Computed values

- Al2Li3 in R-3m: r2SCAN meta-GGA product of resistivity and electron mean free path along the least favourable axis 18.9 ×10⁻¹⁶ Ω m²
- ZnCuRhLa in R3m: r2SCAN meta-GGA product of resistivity and electron mean free path along the least favourable axis 26.0 ×10⁻¹⁶ Ω m²